Compound & Symmetry & Case & Theory & Remark & Result \\
\hline
TiWSi4 & F222 & Ta substituting for Ti, 1 in 6 & PBEsol & - & average DOS within approximately ±0.4 eV of the Fermi level 0.354 states/eV per atom \\
Mo$_{4}$S$_{2}$Se$_{3}$Te$_{3}$ & Pm, No. 6 & - & rev-vdW-DF2 & - & average distance between S and its 3 nearest neighbours 2.493 Å \\
Cd$_{3}$Zn$_{3}$S$_{5}$Se & P3m1, No. 156 & - & HSE06@PBE & - & computed largest spacing between adjacent energy levels near the Fermi level 2.224 eV; computed electronic gap between occupied and empty levels 2.224 eV \\
ZnSnO$_{3}$ & C2/m, No. 12 & - & rigid-ion Morse (force field) & - & G$_{VRH}$ 55.35 GPa; aggregate Young's modulus Y (VRH) 147.8 GPa \\
HfTaSi & Fmmm, No. 69 & substitutional tungsten impurity at the tantalum site (W$_{Ta}$), on 1 of 12 sublattice sites & revPBE & - & average DOS within approximately ±0.4 eV of the Fermi level 0.549 states/eV per atom \\
TaNbAsP & Pc & - & r²SCAN & - & a-axis lattice constant 4.803 Å; b-axis length 4.797 Å; c lattice constant 6.258 Å; calculated density 9.467 g/cm³; average nearest-neighbor distance ⟨d$_{NN}$⟩ 2.557 Å; β (conventional cell) 112.5 ° \\
Ga$_{4}$AlPAs$_{4}$ & I-4m2, No. 119 & - & MACE-MPA-0 (machine-learned potential) & without LO-TO splitting & ω$_{max}$(Γ) 344 cm-1 \\
Zr2Rh & I4/mcm & - & PBEsol & - & average DOS within approximately ±0.4 eV of the Fermi level 1.250 states/eV per atom \\